DFT results

compound  space group  functional  electron band mass [m0]
Np$_{3}$CeRb$_{4}$S$_{8}$  R-3m  r2SCAN+rVV10  0.56
Ra2UTiO6  I4/mmm  r2SCAN+U  2.70
PuBi$_{2}$YO$_{8}$  C2/m  DFT-r2SCAN  36.00
CeRbTeS  R3m  r2SCAN+rVV10  22.00
ScCuSrSeS$_{2}$  Cmcm  DFT-r2SCAN  0.90
ScMgTlCl$_{6}$  P-31c  r2SCAN+rVV10  5.90
NbAcRa$_{2}$O$_{6}$  C2/m  DFT-r2SCAN  0.79
Ag$_{2}$LuErO$_{4}$  P-3m1  DFT-r2SCAN  0.57